Simulation summary

BiSbSr2Zn in Cmc2_1, orthorhombic by r2SCAN+rVV10 → Bi quadrupolar coupling magnitude 491 MHz, highest zero-field quadrupole resonance frequency of the Bi nuclei 78.2 MHz, EFG V_zz (Sb) -17.8 ×10²¹ V/m², (V_xx − V_yy)/V_zz at the Sb site 0.77, Sb quadrupolar coupling magnitude 234 MHz, highest zero-field quadrupole resonance frequency of the Sb nuclei 64.2 MHz
MnNiTa in Imma, orthorhombic by r²SCAN → Mn quadrupolar coupling magnitude 13.7 MHz, highest zero-field quadrupole resonance frequency of the Mn nuclei 3.83 MHz, EFG V_zz (Ni) 1.90 ×10²¹ V/m², (V_xx − V_yy)/V_zz at the Ni site 0.98, Ni quadrupolar coupling magnitude 7.44 MHz, highest zero-field quadrupole resonance frequency of the Ni nuclei 4.27 MHz
VPt6In in P4/mmm by r²SCAN → In quadrupolar coupling magnitude 46.1 MHz, highest zero-field quadrupole resonance frequency of the In nuclei 7.69 MHz
InMnPd3 in C2/c, monoclinic by r²SCAN → In quadrupolar coupling magnitude 67.9 MHz, highest zero-field quadrupole resonance frequency of the In nuclei 11.3 MHz
Rb2Cr2SnSe6 in C2/m by r2SCAN+rVV10 → Cr quadrupolar coupling magnitude 1.28 MHz, highest zero-field quadrupole resonance frequency of the Cr nuclei 0.721 MHz, EFG V_zz (Sn) -1.83 ×10²¹ V/m², (V_xx − V_yy)/V_zz at the Sn site 0.34
ordered YNbGe0.5Si0.5 in P4mm, tetragonal by r²SCAN → Ge quadrupolar coupling magnitude 1.22 MHz, highest zero-field quadrupole resonance frequency of the Ge nuclei 0.203 MHz, EFG V_zz (Si) -0.29 ×10²¹ V/m², (V_xx − V_yy)/V_zz at the Si site 0.00
CuSc2Zr in P4/mmm, tetragonal by r²SCAN → Zr quadrupolar coupling magnitude 5.63 MHz, highest zero-field quadrupole resonance frequency of the Zr nuclei 1.69 MHz, EFG V_zz (Cu) -1.34 ×10²¹ V/m², (V_xx − V_yy)/V_zz at the Cu site 0.00, Cu quadrupolar coupling magnitude 7.11 MHz, highest zero-field quadrupole resonance frequency of the Cu nuclei 3.55 MHz
C16H8I2N2O2 in P2_1/c, monoclinic by r2SCAN+rVV10 → N quadrupolar coupling magnitude 3.56 MHz, highest zero-field quadrupole resonance frequency of the N nuclei 2.99 MHz, EFG V_zz (I) 108 ×10²¹ V/m², (V_xx − V_yy)/V_zz at the I site 0.05, I quadrupolar coupling magnitude 1800 MHz, highest zero-field quadrupole resonance frequency of the I nuclei 540 MHz
Na2CoCl6 in P21/c by r2SCAN+U → Co quadrupolar coupling magnitude 126 MHz, highest zero-field quadrupole resonance frequency of the Co nuclei 26.4 MHz
NbPd9Sc2 in P4/mmm, tetragonal by r²SCAN → Nb quadrupolar coupling magnitude 9.85 MHz, highest zero-field quadrupole resonance frequency of the Nb nuclei 1.64 MHz
Sr2Pt7ZnP3 in I-4m2 by r²SCAN → Zn quadrupolar coupling magnitude 0.381 MHz, highest zero-field quadrupole resonance frequency of the Zn nuclei 0.114 MHz
CsKCaBr4 in I4mm by r2SCAN+rVV10 → K quadrupolar coupling magnitude 0.975 MHz, highest zero-field quadrupole resonance frequency of the K nuclei 0.488 MHz, EFG V_zz (Ca) -0.49 ×10²¹ V/m², (V_xx − V_yy)/V_zz at the Ca site 0.00, Ca quadrupolar coupling magnitude 0.483 MHz, highest zero-field quadrupole resonance frequency of the Ca nuclei 0.104 MHz
Ga3Ni2Ru in P4/mmm, tetragonal by r²SCAN → Ru quadrupolar coupling magnitude 30.5 MHz, highest zero-field quadrupole resonance frequency of the Ru nuclei 9.14 MHz
Ag2AlInSr in Imm2, orthorhombic by r²SCAN → In quadrupolar coupling magnitude 113 MHz, highest zero-field quadrupole resonance frequency of the In nuclei 18.8 MHz, EFG V_zz (Al) 0.20 ×10²¹ V/m², (V_xx − V_yy)/V_zz at the Al site 0.68, Al quadrupolar coupling magnitude 0.704 MHz, highest zero-field quadrupole resonance frequency of the Al nuclei 0.196 MHz
Sn4AsTe2S in P2/m by r2SCAN+rVV10 → S quadrupolar coupling magnitude 2.58 MHz, highest zero-field quadrupole resonance frequency of the S nuclei 1.31 MHz
Ba2Cu2PaSe5 in C2/m, monoclinic by r2SCAN+rVV10 → Cu quadrupolar coupling magnitude 9.03 MHz, highest zero-field quadrupole resonance frequency of the Cu nuclei 4.58 MHz
BiCsO6U in Imma, orthorhombic by r²SCAN → Bi quadrupolar coupling magnitude 140 MHz, highest zero-field quadrupole resonance frequency of the Bi nuclei 23.3 MHz, EFG V_zz (U) -23.8 ×10²¹ V/m², (V_xx − V_yy)/V_zz at the U site 1
TiNb2Te4 in C2/m by r²SCAN → Nb quadrupolar coupling magnitude 22.0 MHz, highest zero-field quadrupole resonance frequency of the Nb nuclei 3.63 MHz
CaMnS3Sr in Pnma, orthorhombic by r²SCAN → Ca quadrupolar coupling magnitude 1.87 MHz, highest zero-field quadrupole resonance frequency of the Ca nuclei 0.387 MHz, EFG V_zz (Mn) 1.05 ×10²¹ V/m², (V_xx − V_yy)/V_zz at the Mn site 0.29, Mn quadrupolar coupling magnitude 8.37 MHz, highest zero-field quadrupole resonance frequency of the Mn nuclei 2.47 MHz
AgCa2MgN in P4/mmm, tetragonal by r²SCAN → Mg quadrupolar coupling magnitude 23.0 MHz, highest zero-field quadrupole resonance frequency of the Mg nuclei 6.91 MHz, EFG V_zz (Ag) 2.95 ×10²¹ V/m², (V_xx − V_yy)/V_zz at the Ag site 0.00, EFG V_zz (N) 3.46 ×10²¹ V/m², (V_xx − V_yy)/V_zz at the N site 0.00
ordered Hf0.5Zr0.5Si in Pmc2_1, orthorhombic by r²SCAN → Zr quadrupolar coupling magnitude 7.32 MHz, highest zero-field quadrupole resonance frequency of the Zr nuclei 2.20 MHz
CuHgRbSe2 in P2/c, monoclinic by r2SCAN+rVV10 → Cu quadrupolar coupling magnitude 47.7 MHz, highest zero-field quadrupole resonance frequency of the Cu nuclei 24.5 MHz, EFG V_zz (Se) 17.1 ×10²¹ V/m², (V_xx − V_yy)/V_zz at the Se site 0.44
Cs2I6RbTl3 in C2/m, monoclinic by r2SCAN+rVV10 → Rb quadrupolar coupling magnitude 4.40 MHz, highest zero-field quadrupole resonance frequency of the Rb nuclei 2.22 MHz
Al3Ti2Zr in Cmmm, orthorhombic by r²SCAN → Ti quadrupolar coupling magnitude 10.6 MHz, highest zero-field quadrupole resonance frequency of the Ti nuclei 2.27 MHz
BaNiAgP in P4/nmm by r²SCAN → Ni quadrupolar coupling magnitude 3.64 MHz, highest zero-field quadrupole resonance frequency of the Ni nuclei 1.82 MHz, EFG V_zz (Ag) 13.1 ×10²¹ V/m², (V_xx − V_yy)/V_zz at the Ag site 0.00, EFG V_zz (P) 0.43 ×10²¹ V/m², (V_xx − V_yy)/V_zz at the P site 0.00
C17H14ClCuN5O2 in P-1 by r2SCAN+rVV10 → Cl quadrupolar coupling magnitude 25.4 MHz, highest zero-field quadrupole resonance frequency of the Cl nuclei 12.7 MHz
K4ReO5 in I4 by r²SCAN → Re quadrupolar coupling magnitude 3316 MHz, highest zero-field quadrupole resonance frequency of the Re nuclei 995 MHz
Ca2MgPt4Sn3 in P-4m2, tetragonal by r²SCAN → Mg quadrupolar coupling magnitude 1.73 MHz, highest zero-field quadrupole resonance frequency of the Mg nuclei 0.520 MHz
CuMgP4Si2 in I-4, tetragonal by r²SCAN → Cu quadrupolar coupling magnitude 3.11 MHz, highest zero-field quadrupole resonance frequency of the Cu nuclei 1.55 MHz, EFG V_zz (P) -5.59 ×10²¹ V/m², (V_xx − V_yy)/V_zz at the P site 0.92
LaNi3Cu in Imma by r²SCAN → Cu quadrupolar coupling magnitude 34.9 MHz, highest zero-field quadrupole resonance frequency of the Cu nuclei 17.7 MHz
CuF6MgNa in P312, trigonal by r²SCAN → Cu quadrupolar coupling magnitude 0.617 MHz, highest zero-field quadrupole resonance frequency of the Cu nuclei 0.308 MHz, EFG V_zz (Mg) 0.73 ×10²¹ V/m², (V_xx − V_yy)/V_zz at the Mg site 0.00, Mg quadrupolar coupling magnitude 3.52 MHz, highest zero-field quadrupole resonance frequency of the Mg nuclei 1.06 MHz
MnN5Sr6 in P6_3/mcm, hexagonal by r²SCAN → Mn quadrupolar coupling magnitude 9.65 MHz, highest zero-field quadrupole resonance frequency of the Mn nuclei 2.89 MHz